First-principles data

We ran r²SCAN on CoGa₃ in #63 and found that its lightness (L*) is 81, its a* value is 2, its b* value is -1 and its CIE 1976 a,b chroma is 2.